Task: estimate the PBE+D3(BJ) result for a neutral Se vacancy in CuSe (space group P4/nmm) (32-atom cell).
Answer: density of states within about 0.4 eV of the Fermi level 0.678 states/eV per atom

Q: What does RPBE give for a neutral As vacancy in InAl3N3As (space group P3m1) (under +3% of biaxial strain in the (0001) plane (on the ordered crystal's own axes), 32-atom cell)?
A: The density of states within about 0.4 eV of the Fermi level is 0.122 states/eV per atom.

Q: What does RPBE give for W2HfSnS8 (space group C2/m)?
A: The density of states within about 0.4 eV of the Fermi level is 0.388 states/eV per atom.

Q: What does PBE+D3(BJ) give for Sn14GeC (space group F-43m)?
A: The density of states within about 0.4 eV of the Fermi level is 0.237 states/eV per atom, the shear modulus (Hill average) is 19.21 GPa, the Young's modulus (Hill average) is 49.88 GPa, the highest zone-centre vibration of the computed cell is 356.8 cm⁻¹ and the energy of mixing from Sn7Ge and Sn7C in the P-43m structure is 10.18 meV/atom.

Q: What does r2SCAN meta-GGA give for Y on the Sc site in scandium monotelluride (space group P63/mmc) (25% Y)?
A: The density of states within about 0.4 eV of the Fermi level is 0.581 states/eV per atom.

Task: estimate the rVV10 result for neutral Se on the Ge site in GeSc2Se2Te2 (space group R3m) (28-atom cell).
Answer: density of states within about 0.4 eV of the Fermi level 0.256 states/eV per atom

Task: estimate the PBE+D3 result for Al4C (space group R-3m).
Answer: density of states within about 0.4 eV of the Fermi level 0.202 states/eV per atom

Task: estimate the r2SCAN meta-GGA result for LaPd2P2 (space group Fmmm).
Answer: density of states within about 0.4 eV of the Fermi level 0.293 states/eV per atom

Q: What does r2SCAN meta-GGA give for FePtPd (space group P1)?
A: The density of states within about 0.4 eV of the Fermi level is 0.639 states/eV per atom, the spin polarisation near the Fermi level is -50.91 % and the largest spin moment on one atom is 3.443 μB.

Q: What does DFT (PBEsol) give for a neutral vacant Sn site in zeta′-Au5Sn (24-atom cell) (remark: doubtful)?
A: The density of states within about 0.4 eV of the Fermi level is 0.351 states/eV per atom.

Q: What does DFT (PBEsol) give for a neutral O interstitial defect in L10 NiFe (space group P4/mmm) (32-atom cell)?
A: The density of states within about 0.4 eV of the Fermi level is 0.853 states/eV per atom, the spin polarisation near the Fermi level is -25.14 %, the net spin moment of the cell is 50.31 μB and the largest spin moment on one atom is 2.573 μB.

Q: What does DFT (PBEsol) give for a neutral O vacancy in AgO (space group P42/mmc) (32-atom cell)?
A: The density of states within about 0.4 eV of the Fermi level is 0.428 states/eV per atom.

Q: What does DFT (PBEsol) give for Ni3CuAl4 (space group P4/mmm)?
A: The density of states within about 0.4 eV of the Fermi level is 0.324 states/eV per atom.

Task: estimate the DFT (PBEsol) result for Co3RuSi8 (space group Pm-3m).
Answer: density of states within about 0.4 eV of the Fermi level 0.460 states/eV per atom

Task: estimate the DFT (PBE) result for BaSrRu2O6 (space group Amm2).
Answer: density of states within about 0.4 eV of the Fermi level 0.616 states/eV per atom

Q: What does optB86b-vdW give for Co substituting for Pd in PdSe2 (space group Pa-3) (25% Co)?
A: The density of states within about 0.4 eV of the Fermi level is 0.621 states/eV per atom.